{"formula": "reaction Mo((CH3)3CN)2Cl2* + H* → Mo((CH3)3CN)2Cl* + HCl* on Mo(110) precovered with 11.4 H per nm²", "case": "slab area 1.75 × 10⁻¹⁴ cm² per cell", "xc": "harmonic transition-state theory on rev-vdW-DF2", "remark": "this method missed its lab check on clean surfaces' barriers; only an estimate, as no saddle converged; may be too fast, as any rise to the separated fragments isn't counted", "log10 k_fwd (s⁻¹ per site, unit coverages) at 200 °C": -14.6, "log10 k_fwd (s⁻¹ per site, unit coverages) at 300 °C": -9.5, "log10 k_fwd (s⁻¹ per site, unit coverages) at 400 °C": -5.9}
{"formula": "the reaction Ir(Me-amd)(CO)2* → Ir(CO)2* + Me-amd* on Ir(111) precovered with 5.6 CO per nm²", "case": "1.61 nm² cell, Me-amd: N,N'-dimethylacetamidinate", "xc": "harmonic transition-state theory on optB88-vdW//rev-vdW-DF2", "remark": "the same calculation in rev-vdW-DF2 missed its lab check on clean surfaces' barriers; a lower path may have been missed; DFT didn't follow the whole path; may be too fast, as any rise to the separated fragments isn't counted", "log10 k_fwd (s⁻¹) at 200 °C": 3.1, "log10 k_fwd (s⁻¹) at 300 °C": 4.7, "log10 k_fwd (s⁻¹) at 400 °C": 5.7, "log10 of the probability of reaction per impinging gas molecule at 300 °C, provided the layer does not block it": 0.0}
{"formula": "the reaction HCO* → CH* + O* on Ni-terminated δ-Ni2Si(100) (axes b < a < c) precovered with 15.3 Si per nm²", "case": "1.05 nm² cell", "xc": "harmonic transition-state theory on rev-vdW-DF2", "remark": "this method missed its lab check on clean surfaces' barriers", "log10 k_fwd (s⁻¹) at 200 °C": 6.9, "log10 k_fwd (s⁻¹) at 300 °C": 8.0, "log10 k_fwd (s⁻¹) at 400 °C": 8.8, "log10 of the backward rate constant in site⁻¹ s⁻¹ at 300 °C and unit coverages": -8.5}
{"formula": "the reaction cyclo[CCHCHCHCCHCHCH]* → CHCHCCHCHCHCCH* on Rh(100)", "xc": "harmonic transition-state theory on r²SCAN+rVV10//rev-vdW-DF2", "remark": "the same calculation in rev-vdW-DF2 missed its lab check on barriers", "log10 k_fwd (s⁻¹) at 200 °C": 5.9, "log10 k_fwd (s⁻¹) at 300 °C": 7.2, "log10 k_fwd (s⁻¹) at 400 °C": 8.1, "log10 of the reverse rate coefficient in s⁻¹ at 300 °C": -5.8}
{"formula": "H2(ads) → 2 H(ads) on the Ru(10-15) surface with a preadsorbed dmbd coverage of 1.8 nm⁻²", "case": "1.69 nm² cell, dmbd: 2,3-dimethylbutadiene", "xc": "harmonic transition-state theory on RPBE//rev-vdW-DF2", "remark": "an adsorbed state may be short-lived; it may split as it lands; no saddle was found on the path", "log10 k_fwd (s⁻¹) at 200 °C": 13.0, "log10 k_fwd (s⁻¹) at 300 °C": 13.1, "log10 k_fwd (s⁻¹) at 400 °C": 13.1}
{"formula": "the reaction Co(acac)2* → Co(acac)* + acac* on Si-terminated CoSi2(111) precovered with 4.7 I per nm²", "case": "1.49 nm² cell, acac: acetylacetonate", "xc": "harmonic transition-state theory on rev-vdW-DF2", "remark": "this method missed its lab check on clean surfaces' barriers; getting through the layer probably has a higher barrier; may be too fast, as any rise to the separated fragments isn't counted", "log10 k_fwd (s⁻¹) at 200 °C": 11.2, "log10 k_fwd (s⁻¹) at 300 °C": 11.4, "log10 k_fwd (s⁻¹) at 400 °C": 11.5, "log10 of the probability of reaction per impinging gas molecule at 300 °C, provided the layer does not block it": -0.2}
{"formula": "elementary step *CH3NH2 → *CH2NH2 + *H on tetragonal-phase MoSi2(110) with mixed Mo/Si termination", "xc": "harmonic transition-state theory on RPBE//rev-vdW-DF2", "log10 k_fwd (s⁻¹) at 200 °C": -3.7, "log10 k_fwd (s⁻¹) at 300 °C": -1.0, "log10 k_fwd (s⁻¹) at 400 °C": 1.0, "log10 of the backward rate constant in site⁻¹ s⁻¹ at 300 °C and unit coverages": 4.0, "log10 of the reactive sticking coefficient at 300 °C": -12.2}
{"formula": "reaction Ru(EtCp)2* → Ru(cyclo[C(CHCH3)CHCHCHCH])(EtCp)* + H* on Al-terminated RuAl(100) precovered with 13.6 H per nm²", "case": "slab area 1.61 × 10⁻¹⁴ cm² per cell", "xc": "harmonic transition-state theory on rev-vdW-DF2", "remark": "this method missed its lab check on clean surfaces' barriers; may be too fast, as any rise to the separated fragments isn't counted", "log10 k_fwd (s⁻¹) at 200 °C": 1.6, "log10 k_fwd (s⁻¹) at 300 °C": 3.5, "log10 k_fwd (s⁻¹) at 400 °C": 4.8}